Calculated properties

Task: estimate the r²SCAN+D3(BJ) result for trigonal GaSnSe$_{3}$ (P$\bar{3}$1m, #162) (under biaxial strain of +1.5% in the (0001) plane).
Answer: V/N 26.4 Å3/atom

Task: estimate the PBEsol result for Cs2AgCl7 (I4/mmm) (+0.8% uniaxial strain along [001]).
Answer: E$_{strain}$ 0.205 meV atom⁻¹ and stress along the uniaxial loading direction (positive for tension) 0.273 GPa

Task: estimate the PBEsol result for cubic SnAgGe (F$\bar{4}$3m, #216) (cell parameters taken from SnPtGe) (remark: without LO-TO splitting).
Answer: highest Γ-point phonon frequency 167 cm-1

Q: What does rigid-ion Morse (force field) give for orthorhombic ZnSiO$_{3}$ (Amm2, #38) (remark: without LO-TO splitting)?
A: The highest Γ-point phonon frequency is 961 cm-1.

Q: What does r2SCAN give for monoclinic Cu2SnSTeSe (No. 4)?
A: The V/N is 23.8 Å3/atom.

Q: What does revM11 give for rhombohedral InAl$_{5}$P$_{6}$ (R3, #146)?
A: The computed minimum direct energy gap is 7.425 eV.

Task: estimate the MACE-MPA-0 (machine-learned potential) result for orthorhombic Ni$_{2}$AuSn (Cmcm, #63).
Answer: bulk modulus B 144 GPa

Task: estimate the TM result for tetragonal CrMnAl (I4mm, #107).
Answer: density of states within about 0.2 eV of the Fermi energy 0.520 states/eV per atom and mean magnitude of the group velocity on the Fermi surface 3.214 10⁵ m/s

Task: estimate the r2SCAN result for CrB-type VB (Cmcm, #63) (uniaxially strained by -2.4% along [010]).
Answer: distance from V to its farthest first-shell neighbor 2.260 angstrom and mean lateral strain ε$_{lat}$ 0.359 %

Q: What does r2SCAN give for Mg2ZrLi (P4/mmm)?
A: The V/N is 21.4 Å3/atom.

Task: estimate the HSE06 result for trigonal LiScS$_{2}$ (P$\bar{3}$m1, #164).
Answer: computed band gap 2.40 eV

Q: What does PBEsol give for tetragonal AgMgZnGaS$_{4}$ (I$\bar{4}$, #82)?
A: The average high-frequency dielectric constant is 6.051 and the zero-frequency electronic refractive index (directional average) is 2.460.

Q: What does vdW-DF-cx give for dhcp Pd (P6$_{3}$/mmc, #194) (uniaxially strained by +1.6% along [11$\bar{2}$0])?
A: The computed band gap is 0.00 eV.
In the lab, unstrained Pd (phase not stated) shows a band gap of 0 eV (a metal, no gap).

Task: estimate the r²SCAN+SOC result for tetragonal BaSrCuO$_{2}$Se (I4/mmm, #139).
Answer: density of states within about 0.4 eV of the Fermi energy 0.308 states/eV per atom

Q: What does MACE-MPA-0 (machine-learned potential) give for tetragonal Sr$_{2}$CaBN$_{3}$ (P4/mmm, #123) (remark: without LO-TO splitting)?
A: The highest Γ-point phonon frequency is 1688 cm-1.

Q: What does PET-MAD-S 1.6 (machine-learned potential) give for orthorhombic Ca$_{2}$Pt$_{2}$Sn (Immm, #71)?
A: The lowest zone-center optical phonon frequency (negative if imaginary) is 62.98 cm-1.

Q: What does revM11 give for orthorhombic Ba$_{4}$SeTe$_{3}$ (Cmmm, #65) (under biaxial strain of -1.6% in the (001) plane)?
A: The computed band gap is 6.66 eV.

Task: estimate the r2SCAN result for orthorhombic MgSiN$_{2}$.
Answer: distance from Si to its farthest first-shell neighbor 1.758 angstrom

Q: What does PBEsol give for tetragonal LaMoNAs (P4/nmm, #129)?
A: The V/N is 17.4 Å3/atom.

Task: estimate the vdW-DF-cx result for trigonal SrV$_{2}$PdO$_{8}$ (P$\bar{3}$, #147).
Answer: computed band gap 1.81 eV

Task: estimate the PET-OMAD-S (machine-learned potential) result for trigonal MgAs$_{2}$O$_{6}$ (P$\bar{3}$1m, #162).
Answer: lowest zone-center optical phonon frequency (negative if imaginary) 186.3 cm-1, orientation-averaged phonon thermal conductivity at 300 K 15.47 W/(m·K), κ$_{L}$ perpendicular to c at 300 K 19.53 W/(m·K), κ$_{L}$,c(300 K) 7.368 W/(m·K) and κ$_{l}$,avg (300 K, no isotope scattering) 15.60 W/(m·K)

Q: What does HSE06 give for D022 Pd$_{3}$In (remark: without LO-TO splitting)?
A: The highest Γ-point phonon frequency is 200 cm-1.

Q: What does HSE06 give for trigonal TiMoCN (P$\bar{3}$m1, #164)?
A: The computed band gap is 0.00 eV.

Q: What does HSEsol give for rhombohedral Ni$_{3}$C (R$\bar{3}$c, #167) (under biaxial strain of +2% in the (10$\bar{1}$0) plane)?
A: The density of states within about 0.2 eV of the Fermi energy is 0.366 states/eV per atom, the E$_{strain}$ is 5.928 meV atom⁻¹ and the average in-plane stress (tensile positive) is 5.300 GPa.

Q: What does r2SCAN give for orthorhombic SrSn (Cmcm, #63)?
A: The electron-phonon coupling parameter is 0.241 and the 300 K electron mean free path is 10.08 nm.

Task: estimate the HSE06 result for Ge6S5Se (P-3m1).
Answer: ΔE$_{f}$ -0.13 eV/atom

Q: What does LDA give for Sc3InN4 (Pmmn)?
A: The computed band gap is 0.49 eV.

Task: estimate the PBEsol result for hexagonal NbB$_{2}$ (P6$_{3}$/mmc, #194).
Answer: lowest zone-center optical phonon frequency (negative if imaginary) 118.9 cm-1

Q: What does PET-OMat-S+D3(BJ) (machine-learned potential) give for tetragonal In$_{5}$P$_{2}$Sb$_{3}$ (I$\bar{4}$m2, #119)?
A: The bulk modulus B is 49 GPa.

Q: What does HSEsol give for orthorhombic Ag$_{10}$PtAu (Fmmm, #69) (biaxially strained by +3% in the (100) plane, cell otherwise fixed)?
A: The density of states within about 0.4 eV of the Fermi energy is 0.239 states/eV per atom, the E$_{strain}$ is 23.09 meV atom⁻¹ and the average in-plane stress (tensile positive) is 6.764 GPa.

Q: What does HSE06 give for orthorhombic BaBi$_{2}$S$_{4}$ (Cmcm, #63)?
A: The computed minimum direct energy gap is 1.498 eV.

Q: What does rVV10 give for trigonal CdPbSeTe (P3m1, #156)?
A: The V/N is 34.9 Å3/atom.